indium vanadate (InVO4) (space group F-43m) / vdW-DF2 / theoretical min. direct gap 3.080 eV
SrCaMgPSb (space group Cmc21) / rVV10 / theoretical min. direct gap 1.031 eV
Sc2AlN3 (space group C2/m) / PBEsol / shear modulus (VRH average) 163.3 GPa / Young's modulus (Voigt–Reuss–Hill average) 392.5 GPa / Poisson's ratio νH in the Hill approximation 0.201 / isotropic aggregate VP 10.10 km/s / transverse sound velocity vt of the polycrystalline aggregate 6.176 km/s
Cu3Ni (space group Fm-3m) / r2SCAN / ΔHf 0.05 eV atom⁻¹
Ge2 S1 Se3 (space group Fmm2) / HISS / cell volume per atom 22.3 Å³/atom
Ag2 Au1 Ti1 (space group Fmmm) / WC (remark: doubtful: it includes the strain energy of another functional's geometry) / enthalpy of mixing ΔH_mix from the I4/mmm end members TiAu3 and TiAg3 -2.722 meV atom⁻¹
MoIr (space group P4/mmm) / LDA (remark: without LO-TO splitting) / highest phonon wavenumber at q = 0 (without LO–TO splitting) 174 1/cm
Al1 Cu2 Ir1 (space group I4/mmm) / PBEsol / ρ × λ (directional average) 8.751 10⁻¹⁶ Ω m² / bulk resistivity × MFP, basal plane 10.07 10⁻¹⁶ Ω m² / ρλ along the c-axis 6.928 10⁻¹⁶ Ω m² / Poisson's ratio νH in the Hill approximation 0.376